formula	space group	case	functional	remark	pressure coefficient of ε(+2/+1) − EV [meV/GPa]	pressure dependence of the (+2/+1) level depth below EC, d(EC − ET)/dP [meV/GPa]
rhombohedral LaAlO3	R-3c	Mg on Al's site next to Si on Al's site, in its lowest form at each charge	HSEsol	rough, as the host's stress is far from linear; not checked against measurements	-8	-3